HSE06 predicts that interstitial Al in diamond cubic Si (space group Fd-3m) (in its lowest form at each charge) has a formation energy change ΔE_form at the VBM for defect charge +2 and a -1.5% hydrostatic change in cell volume of 116 meV, a formation energy change ΔE_form at the VBM for defect charge +2 and a +1.5% hydrostatic change in cell volume of -112 meV, an E_form(ε_biax = -2%) − E_form(ε_biax = 0), (001) plane, q = +2, EF = EV of 372 meV, an E_form(ε_biax = +2%) − E_form(ε_biax = 0), (001) plane, q = +2, EF = EV of 135 meV, a ΔE^f (q = +2, EF = Ev, σ ∥ [110], ε = -1%) of 190 meV and a ΔE^f (q = +2, EF = Ev, σ ∥ [110], ε = +1%) of 32 meV. HSE06 gives Ti_Hf in monoclinic HfO2 (most stable configuration of each charge state) (remark: the supercell may bias an open shell's anisotropy; not checked against measurements) a formation energy change ΔE_form at the VBM for defect charge +1 and a -1.5% hydrostatic change in cell volume of -109 meV, a formation energy change ΔE_form at the VBM for defect charge +1 and a +1.5% hydrostatic change in cell volume of 88 meV, an E_form(ε_biax = -2%) − E_form(ε_biax = 0), (001) plane, q = +1, EF = EV of -257 meV, an E_form(ε_biax = +2%) − E_form(ε_biax = 0), (001) plane, q = +1, EF = EV of 150 meV, a ΔE^f (q = +1, EF = Ev, σ ∥ [100], ε = -1%) of -46 meV and a ΔE^f (q = +1, EF = Ev, σ ∥ [100], ε = +1%) of 42 meV. HSE06 gives the v_N-Al_Si complex in beta-Si3N4 (most stable configuration of each charge state) (remark: not checked against measurements) a formation energy change ΔE_form of the defect in charge state 0 for a -1.5% hydrostatic change in cell volume of -16 meV, a formation energy change ΔE_form of the defect in charge state 0 for a +1.5% hydrostatic change in cell volume of -3 meV, a strain-induced shift in formation energy under -2% in-plane biaxial strain on (001), charge state q = 0 of -212 meV, a strain-induced shift in formation energy under +2% in-plane biaxial strain on (001), charge state q = 0 of 19 meV, a change in defect formation energy at -1% strain under uniaxial stress along [100] for charge state 0, most favorable orientation of -42 meV and a change in defect formation energy at +1% strain under uniaxial stress along [100] for charge state 0, most favorable orientation of -16 meV. HSE06 predicts that Ti_i in 4H-SiC (space group No. 186) (most stable configuration of each charge state) (remark: the spin is unsure; not checked against measurements) has a formation energy change ΔE_form of the defect in charge state 0 for a -1.5% hydrostatic change in cell volume of 274 meV, a formation energy change ΔE_form of the defect in charge state 0 for a +1.5% hydrostatic change in cell volume of -265 meV, a strain-induced shift in formation energy under -2% in-plane biaxial strain on (001), charge state q = 0 of 953 meV, a strain-induced shift in formation energy under +2% in-plane biaxial strain on (001), charge state q = 0 of -925 meV, a change in defect formation energy at -1% strain under uniaxial stress along [100] for charge state 0, most favorable orientation of 138 meV and a change in defect formation energy at +1% strain under uniaxial stress along [100] for charge state 0, most favorable orientation of -246 meV.